First-principles data

Calculations on the complex formed by a Ta-for-Hf substitution and a Sn-for-Hf substitution in monoclinic hafnium oxide in No. 14 (charge 0, spin 1/2, about C1 symmetry, nucleus: O with 3 Hf at 2.14 to 2.21 Å and 1 Sn at 2.21 Å, 2.21 Å from the atom with the most spin) with HSE06 hybrid DFT (remark: this charge is never the stable one) yield a ¹⁷O A_iso of -84.4 MHz, an axial component of the ¹⁷O hyperfine tensor, (A∥ − A_iso)/2 of -10.6 MHz, a CQ(¹⁷O) of -1.44 MHz, an EFG asymmetry parameter η of 0.23, a spin-up minus spin-down electron count in the atom's Voronoi cell of 0.077 electrons and a PAW-sphere s spin population of the atom of 0.009 electrons. Calculations on the complex formed by an Y-for-Al substitution and a F-for-O substitution in alpha-alumina (charge 0, spin 1/2, about C1 symmetry, nucleus: O with 4 Al at 1.87 to 2.07 Å, 2.97 Å from the atom with the most spin) with r2SCAN on HSE06 geometries (remark: this charge is never the stable one; in a test radical the isotropic part was over 25% off the all-electron value) yield a ¹⁷O A_iso of -68.0 MHz and an axial component of the ¹⁷O hyperfine tensor, (A∥ − A_iso)/2 of -4.59 MHz. Calculations on a Pt-for-Zr substitution in monoclinic zirconia in No. 14 (charge -3, spin 1/2, about C1 symmetry, nucleus: O with 4 Zr at 2.10 to 2.30 Å, 4.63 Å from the atom with the most spin) with r2SCAN on HSE06 geometries (remark: this charge is never the stable one; in a test radical the isotropic part was over 25% off the all-electron value) yield a ¹⁷O A_iso of -5.30 MHz and an axial component of the ¹⁷O hyperfine tensor, (A∥ − A_iso)/2 of -1.33 MHz.